Computed values

compound; space group; case; expt.; method; result
GeSi₂; I4̄m2; -; -; PBE; "a-axis lattice constant 3.932 Å; cell length c 16.63 Å; density 3.328 g/cm3; avg. NN distance r_NN 2.398 Å"
PtPd₂NiSi₄; P4mm; -; -; PBEsol; "a-axis lattice constant 3.311 Å; cell length c 9.820 Å; density 8.929 g/cm3; avg. NN distance r_NN 2.397 Å; minimum first-shell distance around Pd 2.429 Å; longest Pd–neighbour distance in the first coordination sphere 2.875 Å"
ZrN; P6₃/mmc; -0.5% uniaxial strain along [0001]; unstrained ZrN (NaCl type, Fm-3m): density 7.349 g/cm³ (X-ray density); PBEsol; "a-axis lattice constant 3.166 Å; cell length c 5.410 Å; density 7.441 g/cm3; avg. NN distance r_NN 2.274 Å; minimum first-shell distance around N 2.274 Å; longest N–neighbour distance in the first coordination sphere 2.274 Å"
BaSrHf₂O₆; P4/mmm; -; -; r²SCAN; "a-axis lattice constant 5.867 Å; cell length c 4.146 Å; density 7.888 g/cm3; avg. NN distance r_NN 2.244 Å"